DFT results

## orthorhombic KNa3O2 (space group Imma, orthorhombic)
PBEsol+D3 results
remark: doubtful: it includes the strain energy of another functional's geometry
enthalpy of mixing ΔH_mix from the P42/mnm end members K2O and Na2O: 20.94 meV per atom